Relaxed structures from a DFT study of the asymmetric 48.9° grain boundary (1 -4 0)/(-10 -2 7) (Σ51) in L12 Al3Li

They can include metastable forms and reference structures, such as a clean host or a free molecule. Learned potentials proposed many of the starting structures, and made any amorphous part.

A form of the boundary (288 Al and 96 Li atoms), relaxed in r2SCAN:
384
Lattice="12.0028 0 0.0038 0 16.4963 0.0049 2.5019 -4.1508 32.0069" pbc="T T T"
Li 0 0 0
Li 8.013 0.008 0.015
Al 2.012 8.264 0.001
Al 1.99 1.939 0.501
Al 5.996 1.942 0.486
Al 10.01 1.95 0.507
Al 4.012 10.189 0.47
Al 8.006 10.177 0.476
Al 11.999 10.182 0.459
Al 2.004 12.127 0.944
Li 3.986 3.888 0.97
Li 8.013 3.882 0.987
Li 11.999 3.883 0.995
Al 6.002 12.12 0.959
Al 10.004 12.124 0.958
Al 6.002 5.816 1.44
Al 4.001 14.063 1.435
Al 8 14.067 1.442
Al 12.005 14.059 1.439
Al 1.995 5.828 1.466
Al 10.011 5.817 1.468
Li 3.993 7.775 1.933
Li 8.012 7.767 1.946
Li 12.006 7.76 1.937
Al 1.997 16.01 1.931
Al 6.001 16.013 1.936
Al 9.997 16.02 1.949
Al 4 1.458 2.416
Al 8.005 1.466 2.438
Al 2.006 9.711 2.405
Al 5.988 9.703 2.443
Al 10.014 9.689 2.421
Al 11.988 1.46 2.455
Al 1.979 3.402 2.933
Al 5.998 3.386 2.896
Li 7.989 11.621 2.905
Li 12 11.622 2.859
Li 4.017 11.651 2.919
Al 10.015 3.407 2.984
Al 3.981 5.326 3.396
Al 8.015 5.328 3.388
Al 12.019 5.324 3.405
Al 2.03 13.552 3.367
Al 6.009 13.56 3.377
Al 9.971 13.575 3.392
Al 6 7.258 3.823
Li 4.014 15.528 3.834
Li 8 15.522 3.843
Li 11.994 15.501 3.807
Al 2.013 7.294 3.866
Al 10.029 7.267 3.88
Al 12.042 9.231 4.333
Al 2.007 0.983 4.373
Al 6.001 0.976 4.376
Al 9.936 0.972 4.441
Al 8.026 9.215 4.375
Al 3.95 9.251 4.366
Li 3.935 2.896 4.832
Al 9.947 11.151 4.836
Li 8.034 2.938 4.892
Li 11.993 2.953 4.949
Al 2.051 11.182 4.866
Al 6.003 11.197 4.913
Al 5.993 4.837 5.247
Al 12.013 13.086 5.215
Al 2.016 4.835 5.418
Al 10.034 4.878 5.43
Al 4.022 13.111 5.399
Al 8.018 13.055 5.375
Li 8.039 6.823 5.714
Li 12.093 6.758 5.715
Al 2.04 15.059 5.699
Al 6.055 15.067 5.714
Li 3.895 6.84 5.816
Al 9.9 15.047 5.834
Al 11.977 0.453 6.111
Al 5.951 8.722 6.074
Al 10.139 8.718 6.233
Al 4.002 0.439 6.311
Al 7.962 0.53 6.419
Li 1.939 8.779 6.505
Al 5.913 2.511 6.63
Al 11.991 10.771 6.638
Al 1.964 2.304 6.984
Li 7.947 10.461 7.022
Al 4.055 4.437 7.231
Li 4.11 10.675 7.22
Al 10.062 12.636 7.236
Li 10.063 2.514 7.321
Al 7.998 4.551 7.288
Al 2.038 12.763 7.277
Al 12.016 4.528 7.445
Al 6.037 12.772 7.385
Al 6 6.32 7.467
Al 12.006 14.611 7.501
Al 1.945 6.351 7.947
Al 7.95 14.686 7.861
Al 11.105 7.152 8.176
Al 5.191 15.357 8.21
Li 2.41 -0.854 8.504
Li 8.285 7.285 8.641
Al 5.913 8.882 8.642
Al 12.106 0.68 8.662
Al 7.478 2.208 8.677
Al 1.459 10.479 8.8
Li 4.513 1.83 8.974
Li 9.397 0.3 9.119
Al 2.33 3.928 9.149
Al 3.255 8.499 9.126
Li 10.545 10.068 9.098
Al 8.376 12.188 9.184
Al 9.937 5.029 9.297
Al 3.947 13.273 9.268
Al 5.868 11.438 9.818
Li 11.845 3.183 9.919
Al 5.194 6.605 9.895
Al 6.752 -0.118 10.036
Al 7.226 4.715 9.989
Al 12.676 8.123 10.048
Li 1.243 12.998 10.028
Al 11.246 14.892 9.971
Al 7.948 9.598 10.289
Al 1.974 1.385 10.375
Al 8.618 14.471 10.571
Al 9.251 2.75 10.67
Li 2.587 6.202 10.664
Al 9.993 7.612 10.746
Al 3.291 11.007 10.702
Li 3.995 -0.607 10.792
Al 4.544 4.201 10.948
Al 10.548 12.473 11.004
Al 11.268 0.855 11.234
Li 5.242 9.077 11.238
Al 5.94 13.923 11.228
Al 11.915 5.679 11.308
Li 6.565 2.329 11.391
Al 12.572 10.582 11.394
Al 7.28 7.136 11.57
Al 1.285 -1.064 11.659
Al 1.894 3.759 11.826
Li 7.894 12.005 11.834
Al 8.612 0.374 12.01
Al 2.598 8.622 11.966
Al 3.257 13.469 12.046
Li 9.233 5.2 12.057
Al 9.941 10.049 12.22
Al 3.932 1.828 12.254
Al 4.596 6.648 12.524
Li 10.574 -1.569 12.572
Al 5.256 11.529 12.613
Al 5.931 -0.115 12.732
Al 11.238 3.279 12.651
Li 11.931 8.137 12.754
Al 6.579 4.728 12.907
Al 12.589 12.99 12.903
Al 7.281 9.564 13.047
Li 1.265 1.347 13.124
Al 1.903 6.191 13.297
Al 7.904 14.435 13.266
Al 8.566 2.794 13.401
Li 2.574 11.045 13.4
Al 9.264 7.632 13.538
Al 3.268 -0.601 13.574
Li 3.904 4.234 13.743
Al 9.923 12.482 13.73
Al 4.596 9.093 13.919
Al 10.588 0.856 13.957
Al 11.25 5.699 14.038
Li 5.259 13.955 14.015
Al 5.92 2.307 14.211
Al 11.912 10.555 14.201
Al 12.604 -1.096 14.393
Li 6.611 7.157 14.386
Al 7.259 11.997 14.545
Al 1.244 3.756 14.579
Li 7.913 0.361 14.722
Al 1.919 8.615 14.709
Al 2.594 13.467 14.843
Al 8.581 5.214 14.852
Al 3.256 1.814 15.034
Li 9.25 10.051 15.013
Al 9.916 -1.591 15.235
Al 3.926 6.661 15.228
Al 4.594 11.522 15.338
Li 10.584 3.273 15.368
Al 5.254 -0.118 15.512
Al 11.25 8.124 15.496
Al 5.926 4.725 15.673
Li 11.928 12.969 15.674
Al 6.596 9.57 15.847
Al 12.597 1.321 15.862
Al 7.257 -2.071 16.004
Li 1.256 6.178 16.004
Al 1.918 11.034 16.146
Al 7.919 2.785 16.16
Li 2.587 -0.614 16.333
Al 8.589 7.63 16.334
Al 3.265 4.231 16.512
Al 9.261 12.474 16.496
Li 3.931 9.082 16.639
Al 9.921 0.833 16.669
Al 10.589 5.694 16.779
Al 4.598 13.946 16.772
Li 5.265 2.304 16.995
Al 11.259 10.541 16.973
Al 11.921 -1.112 17.164
Al 5.934 7.141 17.155
Al 12.596 3.74 17.298
Li 6.602 11.994 17.286
Al 13.271 8.599 17.428
Al 7.256 0.358 17.463
Li 7.904 5.198 17.621
Al 1.911 13.451 17.614
Al 2.603 1.8 17.806
Al 8.595 10.048 17.796
Li 9.255 -1.6 17.992
Al 3.265 6.656 17.969
Al 9.918 3.262 18.089
Al 3.927 11.499 18.05
Al 4.592 -0.127 18.278
Li 10.611 8.121 18.264
Al 11.247 12.956 18.433
Al 5.251 4.723 18.47
Li 11.94 1.31 18.608
Al 5.949 9.561 18.606
Al 6.611 -2.08 18.741
Al 12.612 6.164 18.711
Li 13.25 11.008 18.883
Al 7.234 2.792 18.96
Al 1.926 -0.635 19.105
Al 7.936 7.627 19.1
Li 2.584 4.218 19.253
Al 8.584 12.47 19.275
Al 9.259 0.826 19.394
Al 3.277 9.076 19.356
Li 3.941 13.924 19.436
Al 9.919 5.707 19.484
Al 4.574 2.306 19.787
Al 10.583 10.527 19.753
Al 11.258 -1.114 19.961
Al 11.917 3.734 20.042
Li 5.282 7.156 19.951
Al 5.903 11.981 19.997
Li 6.621 0.35 20.173
Al 12.621 8.596 20.182
Al 13.23 13.419 20.348
Al 7.234 5.219 20.437
Al 1.943 1.773 20.613
Li 7.95 10.026 20.617
Al 2.6 6.676 20.699
Al 8.575 -1.568 20.779
Li 9.273 3.278 20.769
Al 3.247 11.501 20.774
Al 3.967 -0.118 21.004
Al 9.971 8.154 21.06
Li 10.52 12.962 21.216
Al 11.224 1.348 21.305
Al 4.522 4.743 21.261
Li 11.927 6.153 21.343
Al 5.264 9.605 21.337
Al 5.896 -2.116 21.436
Al 12.541 10.97 21.632
Al 6.567 2.757 21.718
Al 3.269 -2.537 22.036
Li 13.271 -0.643 21.979
Al 1.839 4.232 21.959
Al 7.289 7.64 22.018
Al 7.763 12.473 21.972
Al 9.321 5.75 22.113
Li 2.67 9.172 22.088
Al 8.647 0.917 22.189
Al 10.568 -0.918 22.74
Al 4.578 7.326 22.711
Al 6.139 0.167 22.823
Li 3.97 2.287 22.909
Al 11.26 3.856 22.882
Al 12.185 8.427 22.859
Li 5.118 12.055 22.888
Li 10.002 10.525 23.033
Al 13.056 1.876 23.207
Al 7.037 10.147 23.33
Al 2.409 11.675 23.345
Al 8.602 3.473 23.365
Li 6.23 5.07 23.366
Li 12.105 13.209 23.504
Al 9.324 -3.002 23.797
Al 3.41 5.203 23.831
Al 6.565 -2.331 24.147
Al 12.57 6.004 24.06
Al 2.509 -2.256 24.506
Al 8.515 6.035 24.54
Al 8.478 -0.417 24.622
Al 2.499 7.827 24.562
Al 12.477 -0.408 24.731
Al 6.517 7.804 24.72
Li 4.452 9.841 24.686
Al 4.453 -0.281 24.772
Li 10.405 1.68 24.787
Al 10.46 7.918 24.776
Li 6.567 1.894 24.985
Al 12.551 10.051 25.023
Al 2.524 1.584 25.369
Al 8.602 9.844 25.377
Li 12.576 3.576 25.502
Al 6.553 11.825 25.589
Al 10.513 11.916 25.697
Al 4.376 3.637 25.774
Al 8.564 3.633 25.933
Al 2.538 11.902 25.896
Al 4.614 -2.691 26.173
Li 10.62 5.515 26.191
Al 8.46 -2.712 26.293
Al 12.474 -2.704 26.309
Li 6.475 5.532 26.293
Li 2.422 5.597 26.292
Al 10.493 -0.756 26.608
Al 6.497 -0.7 26.632
Al 4.481 7.477 26.577
Al 12.498 7.52 26.589
Al 2.502 -0.731 26.792
Al 8.522 7.518 26.76
Al 8.512 1.158 27.094
Al 12.464 1.173 27.141
Li 2.522 9.402 27.058
Li 6.481 9.417 27.115
Al 4.568 1.204 27.171
Li 10.58 9.459 27.176
Al 6.489 3.14 27.632
Al 10.565 3.104 27.641
Al 4.579 11.383 27.567
Al 8.514 11.379 27.631
Al 12.508 11.372 27.634
Al 2.473 3.124 27.674
Al 4.485 5.088 28.127
Al 12.502 5.061 28.141
Li 6.515 -3.167 28.165
Li 10.501 -3.173 28.173
Li 2.521 -3.146 28.201
Al 8.515 5.097 28.184
Al 4.544 -1.22 28.616
Al 8.506 -1.205 28.63
Al 12.485 -1.197 28.64
Al 2.496 7.031 28.602
Al 6.5 7.027 28.619
Al 10.533 7.029 28.611
Al 4.5 8.948 29.023
Li 2.515 0.733 29.149
Li 6.526 0.734 29.102
Li 10.498 0.704 29.088
Al 8.517 8.969 29.111
Al 12.536 8.953 29.075
Al 12.509 2.644 29.603
Al 4.501 2.666 29.586
Al 8.527 2.652 29.564
Al 2.527 10.895 29.552
Al 6.51 10.889 29.569
Al 10.514 10.897 29.591
Al 4.518 -3.665 30.058
Al 8.514 -3.658 30.071
Al 12.517 -3.655 30.077
Li 2.509 4.595 30.07
Li 6.503 4.588 30.061
Li 10.522 4.58 30.074
Al 4.504 6.538 30.539
Al 12.52 6.527 30.541
Al 2.51 -1.704 30.568
Al 6.515 -1.712 30.565
Al 10.514 -1.708 30.572
Al 8.513 6.539 30.567
Al 4.511 0.231 31.049
Al 8.513 0.235 31.049
Li 2.516 8.472 31.013
Li 6.502 8.473 31.02
Li 10.529 8.467 31.037
Al 12.51 0.228 31.063
Al 2.516 2.173 31.548
Al 6.509 2.178 31.531
Al 10.503 2.166 31.537
Al 4.505 10.405 31.5
Al 8.519 10.413 31.522
Al 12.525 10.416 31.506
Li 6.501 -4.149 31.988
Al 8.503 4.097 32.007
Al 12.503 4.091 32.006

A form of the boundary (276 Al and 92 Li atoms), relaxed in r2SCAN:
368
Lattice="12.0028 0 -0.0073 0 16.4963 0.0093 1.1273 -1.1027 30.7109" pbc="T T T"
Al 6.001 0 0
Al 10.019 0.004 0.004
Al 7.99 8.24 0.004
Li 3.977 1.939 0.48
Li 8.021 1.942 0.491
Li 12.004 1.947 0.496
Al 2.001 10.176 0.471
Al 6.001 10.179 0.469
Al 9.995 10.175 0.465
Al 3.996 12.111 0.943
Al 11.998 12.109 0.948
Al 1.998 3.887 0.988
Al 5.996 3.874 0.964
Al 10.013 3.883 0.986
Al 8.003 12.112 0.953
Al 6.005 14.065 1.438
Li 3.997 5.837 1.465
Li 8.004 5.826 1.468
Li 12.01 5.825 1.467
Al 1.994 14.071 1.451
Al 9.996 14.076 1.455
Al 2.014 7.772 1.943
Al 10.007 7.759 1.935
Al 4.001 16.01 1.929
Al 8.003 16.018 1.941
Al 5.991 7.773 1.965
Al 11.989 16.012 1.959
Al 5.989 1.445 2.414
Li 7.997 9.682 2.437
Li 11.992 9.669 2.4
Al 1.971 1.456 2.468
Al 10.02 1.468 2.493
Li 4.006 9.698 2.454
Al 3.975 3.389 2.922
Al 8.006 3.383 2.904
Al 12.019 3.393 2.928
Al 2.026 11.605 2.867
Al 6.002 11.603 2.887
Al 9.972 11.627 2.895
Li 11.995 13.53 3.294
Li 4.028 13.558 3.323
Li 7.99 13.574 3.336
Al 2.012 5.346 3.403
Al 5.982 5.323 3.353
Al 10.023 5.321 3.392
Al 3.946 7.313 3.942
Al 8.016 7.281 3.894
Al 12.033 7.286 3.872
Al 2.013 15.509 3.873
Al 6.014 15.521 3.867
Al 9.923 15.527 3.926
Li 3.908 0.952 4.365
Li 8.029 1 4.413
Al 5.996 9.243 4.437
Al 9.963 9.212 4.399
Al 2.038 9.254 4.399
Li 11.996 1.006 4.483
Al 11.994 11.119 4.724
Al 5.982 2.89 4.78
Al 2.002 2.929 4.942
Al 10.033 2.954 4.928
Al 7.991 11.123 4.864
Al 4.015 11.167 4.921
Li 8.013 4.87 5.208
Li 12.09 4.882 5.244
Al 2.03 13.102 5.203
Al 6.068 13.118 5.229
Li 3.91 4.911 5.334
Al 9.906 13.115 5.289
Al 5.986 6.782 5.614
Al 11.978 14.954 5.57
Al 10.061 6.769 5.708
Al 4.049 14.927 5.769
Al 1.975 6.89 5.948
Al 7.976 15.098 5.935
Al 5.871 0.545 6.138
Li 11.971 8.802 6.13
Li 1.914 0.307 6.649
Li 7.958 8.566 6.557
Li 4.105 8.756 6.719
Al 10.016 10.747 6.718
Li 10.049 0.595 6.826
Al 4.031 2.542 6.761
Al 8.016 2.647 6.815
Al 1.988 10.824 6.78
Al 6.034 10.854 6.895
Al 11.977 2.705 6.988
Al 6.004 4.384 7.01
Al 11.978 12.653 7
Al 1.889 4.567 7.435
Al 7.98 12.773 7.362
Al 11.096 5.319 7.689
Al 5.191 13.443 7.729
Li 2.333 13.728 8.013
Li 8.296 5.484 8.074
Al 11.911 15.271 8.133
Al 7.41 0.357 8.216
Al 5.901 7.004 8.175
Al 1.454 8.574 8.262
Li 4.473 -0.046 8.508
Al 9.282 14.955 8.649
Al 2.282 2.129 8.679
Al 3.246 6.654 8.657
Li 10.516 8.21 8.679
Al 8.364 10.324 8.705
Al 9.906 3.2 8.841
Al 3.913 11.37 8.756
Al 5.847 9.564 9.346
Li 11.819 1.328 9.412
Al 5.154 4.743 9.418
Al 7.194 2.864 9.501
Li 1.185 11.106 9.509
Al 11.165 13.019 9.459
Al 0.656 6.27 9.578
Al 6.678 14.527 9.571
Al 7.918 7.727 9.809
Al 1.876 16.012 9.813
Al 8.569 12.609 10.091
Al 9.215 0.902 10.194
Li 2.548 4.365 10.174
Al 3.247 9.113 10.198
Al 9.961 5.739 10.25
Li 3.923 14.007 10.285
Al 4.502 2.349 10.466
Al 10.514 10.595 10.516
Al 5.895 12.051 10.749
Al 11.885 3.816 10.836
Li 5.209 7.213 10.774
Al 11.23 15.486 10.759
Li 6.52 0.482 10.922
Al 0.542 8.715 10.906
Al 7.247 5.279 11.085
Al 1.247 13.567 11.136
Al 1.858 1.897 11.337
Li 7.852 10.129 11.353
Al 2.567 6.755 11.523
Al 8.571 15.008 11.524
Li 9.2 3.347 11.593
Al 3.215 11.588 11.553
Al 3.886 -0.044 11.735
Al 9.911 8.173 11.737
Al 4.561 4.782 12.046
Al 5.207 9.654 12.142
Li 10.546 13.06 12.068
Al 11.199 1.419 12.168
Al 5.891 14.51 12.242
Li 11.901 6.265 12.271
Al 6.552 2.861 12.423
Al 0.561 11.116 12.405
Al 7.241 7.694 12.568
Li 1.24 15.972 12.61
Al 1.868 4.32 12.825
Al 7.865 12.572 12.777
Al 8.537 0.927 12.922
Li 2.544 9.172 12.929
Al 9.234 5.767 13.049
Al 3.241 14.012 13.071
Al 9.887 10.619 13.225
Li 3.874 2.365 13.253
Al 4.557 7.229 13.462
Li 5.225 12.081 13.541
Al 10.548 15.491 13.465
Al 11.213 3.834 13.576
Al 5.88 0.433 13.711
Al 11.895 8.685 13.709
Li 6.577 5.29 13.895
Al 0.575 13.536 13.875
Al 1.206 1.889 14.087
Al 7.219 10.132 14.059
Al 1.884 6.74 14.249
Li 7.871 14.988 14.245
Al 8.551 3.349 14.378
Al 2.565 11.589 14.36
Al 3.223 -0.06 14.515
Li 9.226 8.184 14.506
Al 3.885 4.801 14.748
Al 9.878 13.043 14.725
Li 10.547 1.412 14.9
Al 4.551 9.652 14.885
Al 11.221 6.249 15.02
Al 5.217 14.494 15.024
Al 5.9 2.859 15.17
Li 11.903 11.106 15.16
Al 12.557 -0.543 15.349
Al 6.556 7.705 15.356
Al 7.211 12.552 15.542
Li 1.209 4.305 15.552
Al 7.894 0.917 15.688
Al 1.89 9.162 15.692
Al 8.56 5.759 15.828
Li 2.565 13.999 15.812
Al 3.233 2.368 15.987
Al 9.227 10.61 15.964
Li 3.885 7.227 16.206
Al 9.888 15.471 16.197
Al 4.561 12.062 16.334
Al 10.546 3.822 16.352
Li 5.241 0.423 16.467
Al 11.227 8.671 16.463
Al 11.905 13.522 16.625
Al 5.893 5.279 16.654
Al 12.536 1.875 16.837
Li 6.535 10.121 16.817
Al 1.216 6.726 17.003
Al 7.231 14.978 17.002
Al 1.899 11.577 17.137
Al 2.563 -0.08 17.247
Li 7.886 3.33 17.171
Al 8.555 8.182 17.251
Al 3.224 4.792 17.487
Li 9.237 13.046 17.46
Al 9.87 1.399 17.641
Al 3.878 9.644 17.664
Li 10.567 6.239 17.783
Al 4.575 14.484 17.79
Al 5.246 2.839 17.936
Al 11.243 11.091 17.887
Li 11.872 -0.561 18.102
Al 5.87 7.717 18.144
Al 12.551 4.295 18.308
Al 6.559 12.55 18.289
Li 1.21 9.146 18.442
Al 7.221 0.901 18.47
Al 1.912 13.992 18.544
Li 2.565 2.351 18.645
Al 7.904 5.757 18.571
Al 8.55 10.629 18.666
Al 3.201 7.238 18.975
Al 9.225 15.455 18.977
Li 3.911 12.064 19.119
Al 4.541 0.403 19.188
Al 9.896 3.823 19.159
Al 10.544 8.656 19.189
Li 5.259 5.282 19.36
Al 11.253 13.514 19.375
Al 11.865 1.844 19.576
Al 5.864 10.132 19.627
Al 12.57 6.696 19.806
Li 6.591 14.929 19.79
Li 7.903 8.198 19.938
Al 1.227 11.595 19.876
Al 1.881 -0.075 19.954
Al 7.217 3.36 19.964
Al 2.597 4.816 20.196
Al 8.61 13.062 20.246
Li 9.189 1.404 20.427
Al 9.864 6.298 20.514
Al 3.151 9.672 20.462
Li 10.563 11.046 20.539
Al 3.896 14.509 20.518
Al 4.542 2.801 20.621
Al 11.235 -0.601 20.899
Al 5.193 7.684 20.903
Al 6.434 0.884 21.141
Al 12.456 9.141 21.135
Li 11.926 4.305 21.203
Al 5.918 12.547 21.211
Al 1.946 2.392 21.253
Al 7.957 10.668 21.294
Li 1.293 14.083 21.301
Al 7.265 5.847 21.366
Al 3.205 12.211 21.871
Al 9.199 4.041 21.956
Al 4.747 5.087 22.007
Li 2.596 7.201 22.033
Al 10.83 13.282 22.033
Al 3.83 0.456 22.064
Al 9.866 8.757 22.055
Li 8.638 15.457 22.204
Al 11.657 6.837 22.451
Al 7.21 8.407 22.537
Al 5.701 15.054 22.496
Al 1.201 0.14 22.579
Li 4.815 9.927 22.638
Li 10.778 1.683 22.699
Al 7.92 1.968 22.983
Al 2.015 10.092 23.023
Al 11.223 10.844 23.277
Al 5.131 2.638 23.351
Al 1.134 2.758 23.712
Al 7.108 11.027 23.702
Al 1.134 12.706 23.724
Al 7.077 4.557 23.817
Al 11.124 4.587 23.932
Al 5.096 12.764 23.898
Li 3.062 14.816 23.886
Al 3.095 4.664 23.994
Li 9.006 6.655 23.994
Al 9.08 12.869 23.951
Li 11.198 15.104 24.063
Li 5.153 6.845 24.156
Li 1.14 6.609 24.582
Al 7.24 14.866 24.574
Al 5.135 0.313 24.777
Al 11.136 8.521 24.764
Al 9.062 0.484 24.943
Al 3.05 8.642 25.004
Al 1.133 0.457 25.142
Al 7.125 8.629 25.098
Al 3.205 2.296 25.424
Li 9.202 10.5 25.378
Al 7.043 2.293 25.483
Al 11.081 2.309 25.509
Li 1.021 10.529 25.468
Li 5.098 10.541 25.504
Al 9.097 4.244 25.791
Al 5.12 4.288 25.848
Al 3.078 12.457 25.784
Al 11.109 12.482 25.771
Al 7.129 12.521 25.932
Al 1.117 4.292 25.988
Li 1.116 14.405 26.23
Al 3.148 6.199 26.313
Al 7.115 6.168 26.276
Al 11.074 6.157 26.313
Li 5.083 14.41 26.299
Li 9.203 14.459 26.347
Al 3.189 -0.116 26.786
Al 7.097 -0.11 26.845
Al 11.098 -0.098 26.839
Al 1.078 8.125 26.84
Al 5.096 8.13 26.818
Al 9.165 8.098 26.77
Al 3.088 10.09 27.32
Al 11.099 10.065 27.309
Li 5.121 1.837 27.376
Li 1.116 1.881 27.418
Li 9.083 1.853 27.389
Al 7.129 10.088 27.359
Al 3.139 3.784 27.817
Al 7.109 3.808 27.825
Al 11.085 3.806 27.845
Al 1.092 12.018 27.784
Al 5.105 12.028 27.809
Al 9.136 12.022 27.791
Al 3.091 13.943 28.22
Al 11.14 13.955 28.244
Li 1.119 5.742 28.312
Li 5.115 5.729 28.275
Li 9.105 5.713 28.258
Al 7.122 13.966 28.298
Al 7.121 7.638 28.747
Al 1.122 -0.601 28.753
Al 5.108 -0.608 28.772
Al 9.11 -0.599 28.783
Al 11.098 7.639 28.769
Al 3.105 7.652 28.777
Li 1.101 9.586 29.246
Li 5.107 9.585 29.244
Li 9.114 9.574 29.247
Al 3.115 1.335 29.257
Al 7.107 1.346 29.274
Al 11.117 1.34 29.261
Al 3.098 11.528 29.726
Al 7.116 11.537 29.748
Al 11.114 11.524 29.724
Al 1.113 3.302 29.764
Al 5.108 3.299 29.759
Al 9.115 3.3 29.769
Al 3.116 5.236 30.247
Al 7.11 5.232 30.244
Al 11.11 5.235 30.241
Li 5.09 13.469 30.221
Li 9.134 13.472 30.232
Li 13.11 13.464 30.208
Al 3.092 -1.089 30.699
Al 1.127 7.145 30.711
Al 5.121 7.171 30.708
